{"formula": "Na4SnSe4", "sg": "P-421c", "case": "(001) surface, 10.9 Å film", "xc": "DFT-HSE06", "computed direct gap E_g,dir [eV]": 2.623}
{"formula": "MgPb2S2Se", "sg": "P-3m1", "case": "neutral lead on the sulfur site (Pb_S), 24 atoms per supercell, pure elements as reference", "xc": "MACE-MPA-0 (machine-learned potential)", "energy of formation [eV]": 2.96}
{"formula": "Cu2MgSe2 (11-20)", "sg": "R-3m", "case": "3.9 Å thick film", "xc": "r²SCAN+D3(BJ)-ATM", "E_vac − E_VBM [eV]": 5.16}
{"formula": "BaMgNa2O8P2", "sg": "P-3", "case": "antimony dopant on a phosphorus site (Sb_P), with 12.5% antimony", "xc": "DFT-HSE06", "unit cell dimension a [Å]": 5.355, "unit cell dimension c [Å]": 7.053, "mean dopant-site bond length (CN = 4) [Å]": 1.849, "lattice volume change on a per-atom basis [%]": 2.574}